HSE06 hybrid DFT predicts that a tungsten-on-indium substitution in IGZO [P2/m, no. 10] (cation-ordered structure, In site coordinated by 6 O, average distance 2.19 Å, total magnetic moment 0 μB for q = +3 and 1 μB for q = +2) has a mass-weighted displacement ΔQ between the charge states (+3/+2) of 7.93 amu^½ Å and a largest displacement of an atom between the charge states (+3/+2) of 0.53 Å.
rev-vdW-DF2 gives H2 adsorbed on Mo(110) precovered with 5.3 Cl per nm² (1.12 nm² cell) (remark: this method missed its lab check on clean surfaces; it may split as it lands) a change in adsorption energy from the clean surface (positive if weaker) of 0.26 eV.
HSE06 ΔSCF on r2SCAN geometries predicts that a vacancy on the silicon sublattice paired with an oxygen antisite on the nitrogen site in sinoite (disilicon dinitride oxide) (charge +1, atom: O with 2 Si at 1.63 to 1.65 Å, part of the defect) (remark: such values missed their lab check) has a core-level O 1s binding-energy shift (relative to the perfect crystal) of 0.86 eV.
r2SCAN ΔSCF on r2SCAN+rVV10 geometries gives a C atom (in C2H6Si; bonded to 3 H and Si; one of 2 alike) of the adsorbed product of the step O-H* + O-SiMe2(NMe2)* → (O)2SiMe2* + HNMe2 (earlier: SiMe2(NMe2)2 binds at O-H and loses NMe2 as HNMe2) on amorphous SiO2 with 4.1 OH per nm² (coverage 0.69 per nm²) (remark: not checked against measurements; one small patch, and a learned potential made the glass; the surface is metastable, as it has a lower form; the product may have lower forms) a core-level C 1s binding-energy shift (relative to C bonded to 3 H and Si in gaseous SiMe2(NMe2)2) of 0.53 eV, an initial-state part of the C 1s shift (relative to C bonded to 3 H and Si in gaseous SiMe2(NMe2)2) of 0.91 eV and a final-state (screening) part of the C 1s shift (relative to C bonded to 3 H and Si in gaseous SiMe2(NMe2)2) of -0.38 eV.